Computed values

HSE06+D3 predicts that Dy$_3$GaS$_6$ (space group Cmc2$_1$) has an atomic volume of 21.7 Å³/atom.
r2SCANh gives Ca$_2$O$_4$Ti (space group P4$_1$22) an atomic volume of 13.4 Å³/atom.